First-principles data

## AlBaMgPt2 [I-4m2, #119]
GGA-PBEsol results
DOS within ~0.2 eV of E_F: 0.457 states/eV per atom
modulus of rigidity (Hill average): 28.90 GPa
Hill Young's modulus E_H: 77.74 GPa
second-order elastic constant C11: 116.5 GPa
second-order elastic constant C12: 54.96 GPa
second-order elastic constant C13: 71.62 GPa

## Al3InN3P [Amm2, #38], keeping the GaAl3N3P lattice
vdW-DF2 results
DOS within ~0.2 eV of E_F: 0.069 states/eV per atom

## CSbTa2 [P6_3/mmc, #194]
DFT-LDA results
DOS within ~0.2 eV of E_F: 0.500 states/eV per atom

## AgBiCu2 [Pmmn, #59]
HSE06 hybrid DFT results
DOS within ~0.2 eV of E_F: 0.245 states/eV per atom

## VWNbC3 [Imm2]
DFT-LDA results
DOS within ~0.2 eV of E_F: 0.518 states/eV per atom

## LaOsSc [P4/nmm, #129]
rSCAN results
DOS within ~0.2 eV of E_F: 0.667 states/eV per atom

## GeNi2SiY2 [P-6m2, #187]
WC results
DOS within ~0.2 eV of E_F: 0.859 states/eV per atom

## SiSbTe3 [P21/m]
HSE06 hybrid DFT results
remark: doubtful
DOS within ~0.2 eV of E_F: 0.379 states/eV per atom

## ScTa3Zr2 [P-62m, #189], keeping the ScHf3Zr2 lattice
r2SCAN meta-GGA results
DOS within ~0.2 eV of E_F: 1.208 states/eV per atom
directionally averaged bare plasma frequency: 3.143 eV
intraband plasma frequency ω_p (E ∥ ab): 2.837 eV
bare c-axis plasma frequency ω_p,c: 3.679 eV
orientation-averaged ρλ product: 13.72 10⁻¹⁶ Ω m²
bulk resistivity × MFP, basal plane: 18.32 10⁻¹⁶ Ω m²

## V3W2 [Fmmm, #69], keeping the Ta2V3 lattice
AM05 results
DOS within ~0.2 eV of E_F: 1.132 states/eV per atom

## Ce3YO [Pm-3m], at 0.5 GPa
r2SCAN meta-GGA results
DOS within ~0.2 eV of E_F: 1.770 states/eV per atom

## AuVZr [P4/nmm, #129], 2.5 GPa
MS2 results
DOS within ~0.2 eV of E_F: 0.994 states/eV per atom

## AgCd2Sc [Fm-3m, #225]
GGA-PBEsol results
DOS within ~0.2 eV of E_F: 0.434 states/eV per atom
Fermi-surface average of v_F: 5.716 10⁵ m/s
modulus of rigidity (Hill average): 34.53 GPa
Hill Young's modulus E_H: 92.64 GPa
second-order elastic constant C11: 111.5 GPa
second-order elastic constant C12: 90.43 GPa

## PtHg2Zn3 [P4/mmm]
HISS results
DOS within ~0.2 eV of E_F: 0.232 states/eV per atom

## TaRh2 [Cmmm], -0.8% biaxial strain in the (001) plane
r2SCAN meta-GGA results
DOS within ~0.2 eV of E_F: 0.464 states/eV per atom
strain energy per atom: 2.383 meV atom⁻¹
average in-plane normal stress (+ tensile, − compressive): -3.223 GPa

## C2TiV2 [Immm, #71]
GGA-PBEsol results
DOS within ~0.2 eV of E_F: 0.394 states/eV per atom
modulus of rigidity (Hill average): 149.4 GPa
Hill Young's modulus E_H: 364.7 GPa
Poisson's ratio (Hill): 0.221
longitudinal wave speed c_L in a polycrystal: 8.841 km s⁻¹
polycrystalline transverse sound velocity: 5.294 km s⁻¹